Calculated properties

When Ca2ZnO2ClBr (I4mm, no. 107) (on the lattice of Sr2ZnO2ClBr) is calculated with r²SCAN (remark: without LO-TO splitting), the highest optical phonon frequency at Γ is 506 cm^-1.
We ran PET-OMat-S (machine-learned potential) on Ag2GeSTe2 (Cmc21, no. 36) (remark: without LO-TO splitting) and found that its highest optical phonon frequency at Γ is 295 cm^-1.
When Sr2ScPO6 (I4/mmm) (on the lattice of Sr2ScSbO6) is calculated with PBEsol (remark: without LO-TO splitting), the highest optical phonon frequency at Γ is 647 cm^-1.
When A15 V3Ge (Pm-3n, no. 223) (-1.5% uniaxial strain along [001], other dimensions held) is calculated with r²SCAN (remark: without LO-TO splitting), the highest optical phonon frequency at Γ is 297 cm^-1.
When LaY2LuO6 (P3m1, no. 156) (-1.5% biaxial strain in the (0001) plane, other dimensions held) is calculated with PBEsol (remark: without LO-TO splitting), the highest optical phonon frequency at Γ is 555 cm^-1.
When Na4H2O2BrCl (Pm, no. 6) (-2% uniaxial strain along [010]) is calculated with PET-OMat-S (machine-learned potential) (remark: without LO-TO splitting), the highest optical phonon frequency at Γ is 3679 cm^-1.
When NaScGeBr3Cl3 (P1, no. 1) is calculated with r²SCAN (remark: without LO-TO splitting), the highest optical phonon frequency at Γ is 288 cm^-1.
When Al4S4TeSe (Cm, no. 8) (-4.5% biaxial strain in the (100) plane) is calculated with rVV10 (remark: without LO-TO splitting), the highest optical phonon frequency at Γ is 511 cm^-1.
We ran r²SCAN+D3(BJ)-ATM on LiLa2AuO2Se2 (P-4m2, no. 115) (remark: without LO-TO splitting) and found that its highest optical phonon frequency at Γ is 443 cm^-1.
When Ga2BNSb2 (Imm2, no. 44) is calculated with PBEsol (remark: without LO-TO splitting), the highest optical phonon frequency at Γ is 898 cm^-1.
We ran PBEsol on Zr3Bi2 (R-3m, no. 166) (on the lattice of Ti3Bi2) (remark: without LO-TO splitting) and found that its highest optical phonon frequency at Γ is 292 cm^-1.
We ran MACE-MPA-0 (machine-learned potential) on Nb3Rh (Pm-3n, no. 223) (+2% biaxial strain in the (111) plane) (remark: without LO-TO splitting) and found that its highest optical phonon frequency at Γ is 237 cm^-1.
When Ti2W3 (R-3m, no. 166) is calculated with MACE-MPA-0 (machine-learned potential) (remark: without LO-TO splitting), the highest optical phonon frequency at Γ is 271 cm^-1.
We ran rVV10 on Al2IClBr4 (P1, no. 1) (remark: doubtful: it relaxed to a cell whose proportions differ from the given one's by over 8%; without LO-TO splitting) and found that its highest optical phonon frequency at Γ is 356 cm^-1.
When lanthanum lutetium oxide (LaLuO3) (R-3, no. 148) is calculated with PBEsol (remark: without LO-TO splitting), the highest optical phonon frequency at Γ is 561 cm^-1.
We ran PET-MAD-S 1.6+D3(BJ) (machine-learned potential) on In3GaSe3S (Cm, no. 8) (at 6 GPa) (remark: without LO-TO splitting) and found that its highest optical phonon frequency at Γ is 321 cm^-1.
When Ca2Sc2O5 (C2/m, no. 12) is calculated with MACE-MPA-0 (machine-learned potential) (remark: without LO-TO splitting), the highest optical phonon frequency at Γ is 553 cm^-1.
When Rb2LiIrI6 (P-3m1) (at 4 GPa) is calculated with PBEsol (remark: without LO-TO splitting), the highest optical phonon frequency at Γ is 309 cm^-1.
When Mg2BrI3 (Pm) (-1.5% uniaxial strain along [010]) is calculated with rVV10 (remark: without LO-TO splitting), the highest optical phonon frequency at Γ is 261 cm^-1.
We ran PBEsol on CdZn2S2Se (I-4m2, no. 119) (at 3 GPa) (remark: without LO-TO splitting) and found that its highest optical phonon frequency at Γ is 323 cm^-1.
We ran r²SCAN on MnCoNiMg (F-43m) (remark: without LO-TO splitting) and found that its highest optical phonon frequency at Γ is 342 cm^-1.
When Ge3Sn2C3 (Fmm2, no. 42) is calculated with PBEsol (remark: without LO-TO splitting), the highest optical phonon frequency at Γ is 612 cm^-1.
When Sb2GaN2As (P3m1, no. 156) is calculated with HSEsol (remark: without LO-TO splitting), the highest optical phonon frequency at Γ is 557 cm^-1.
When Ga7NP6 (I-4m2, no. 119) is calculated with PET-OMAD-S (machine-learned potential) (remark: without LO-TO splitting), the highest optical phonon frequency at Γ is 465 cm^-1.